When V2Rh3In (P4/mmm, tetragonal) is calculated with r²SCAN, the absorptive part ε_2 of the interband dielectric function averaged from 800 to 2500 nm is 54.